Calculated properties

Ag7Al3 (Pmm2, #25); r²SCAN; average QTAIM charge of Ag: -0.32 e; average QTAIM charge of Al: 0.74 e